Computed values

When Ag₅Cu₃ [No. 107] (-1% uniaxial deformation along [100]) is calculated with EAM (force field), the volume per atom is 15.1 Å³ per atom.
When KMn₂Br₇ [No. 65] is calculated with r2SCAN+rVV10 (remark: not the ground state), the magnetic moment is 0.80 μ_B/atom.
When Ca₂AlSbO₆ [No. 225] is calculated with DFT-LDA, the computed minimum direct band gap is 2.624 eV.
We ran HSE06 hybrid DFT on UIrSi [No. 62] and found that its magnetic moment is 0.68 μ_B/atom.
We ran AM05 on Pu₄LuCo₃ [No. 140] (remark: doubtful: it includes the strain energy of another functional's geometry) and found that its ΔH_f is -0.10 eV per atom.
When ordered W₀.₅Mo₀.₅Se₃ [No. 156] is calculated with r2SCAN meta-GGA, the volume per atom is 31.7 Å³ per atom.
We ran B1WC on mercuric telluride (HgTe) [No. 216] (-2% (110) biaxial strain) (remark: doubtful: the k-mesh, or the interpolation on it, may be too coarse) and found that its computed minimum direct band gap is 0.341 eV. In the lab, unstrained HgTe (zincblende, F-43m) shows a band gap of 0.0 eV (298 K, zero-gap, direct).
We ran r2SCAN+rVV10 on C₄H₄GaI₃N₂ [No. 2] and found that its harmonic mean of the directional hole effective masses is 1.998 m0.
We ran PET-OMat-S (machine-learned potential) on Mn₂FePtNi₈ [No. 8] (+0.8% (100) biaxial strain) and found that its volume per atom is 11.8 Å³ per atom.
We ran r2SCAN meta-GGA on Y₃CoZn₂ [No. 123] (remark: doubtful) and found that its N(E) within ~0.2 eV of E_F is 0.635 states/eV per atom.
When TiTa₄Fe₅ [No. 123] is calculated with PET-OMat-S (machine-learned potential), the elastic stiffness coefficient c44 is 62.93 GPa, the isotropic Poisson ratio (VRH) is 0.354, the polycrystalline P-wave velocity is 4.789 km/s, the transverse acoustic velocity v_T in polycrystalline form is 2.277 km/s and the elastic-constant Debye temperature T_D is 315.7 K.
We ran HSEsol on HgInPSe [No. 160] and found that its computed minimum direct band gap is 0.489 eV.